{"compound": "LaFeSn3", "space_group": "I4mm, tetragonal", "system": "(100) slab, 9.3 Å thin film", "method": "DFT (PBEsol)", "work function Φ [eV]": 4.03}
{"compound": "Ir3PtAl4", "space_group": "P4/mmm, tetragonal", "system": "neutral V_{Pt}, 32-atom supercell, referenced to the pure elements", "method": "hybrid DFT (HSE06)", "remark": "doubtful: it includes the strain energy of another functional's geometry", "defect formation enthalpy ΔHf [eV]": 2.03}
{"compound": "YPdAuAg", "space_group": "I-4m2, tetragonal", "system": "neutral Y_{Ag}, simulation box of 32 atoms", "method": "hybrid DFT (HSE06)", "density of states within about 0.4 eV of the Fermi energy [states/eV per atom]": 0.377}
{"compound": "Ti2In2AgAl3", "space_group": "Pmmm, orthorhombic", "method": "DFT (r2SCAN)", "calculated band gap Eg [eV]": 0.00}
{"compound": "Ti4GaC2S", "space_group": "P-6m2", "system": "Ge substituting for Ga, 1 in 4", "method": "vdW-DF2", "density of states within about 0.4 eV of the Fermi energy [states/eV per atom]": 0.355}
{"compound": "Ca3Rh", "space_group": "Pnma, orthorhombic", "system": "(010) slab, 9.3 Å thin film", "method": "DFT (LDA)", "density of states within about 0.2 eV of the Fermi energy [states/eV per atom]": 0.402}
{"compound": "tolovkite (IrSbS)", "space_group": "P213", "method": "TASK", "calculated band gap Eg [eV]": 1.93}
{"compound": "SrSiO3", "space_group": "Pm-3m", "system": "Nb substituting for Sr, 1 in 7", "method": "DFT (r2SCAN)", "lattice parameter a [Å]": 3.654, "average distance from the dopant site to its 12 nearest neighbors [Å]": 2.571, "change in average atomic volume [%]": -0.345}
{"compound": "ordered In0.75Ga0.25N", "space_group": "P3m1, trigonal", "system": "Si_{N} (site 2 of 4), on 1 of 16 sublattice sites", "method": "MACE-MPA-0+D3(BJ) (machine-learned potential)", "substitutional energy [eV]": 2.60}
{"compound": "TiGeTe4", "space_group": "Cmc2_1, orthorhombic", "method": "BEEF-vdW", "calculated min. direct gap [eV]": 0.304}
{"compound": "La2Ni3Ge", "space_group": "P-6m2", "method": "r2SCAN+rVV10", "volume per atom [Å³ per atom]": 19.8}
{"compound": "VMo2TaS8", "space_group": "Pmm2, orthorhombic", "system": "neutral v_{S} (next to 2 Mo and 1 V), simulation box of 24 atoms", "method": "rVV10", "density of states within about 0.4 eV of the Fermi energy [states/eV per atom]": 0.515}